Calculations on the point defect Ca$_\text{Si}$ in diamond cubic silicon (spin-1/2 defect with net charge +1, Ca in an off-center position) with r2SCAN (remark: rough, as its spin state depends on the k-points; its structure depends on the supercell's size) yield a Ca off-centering distance d$_{off}$ of 0.89 Å.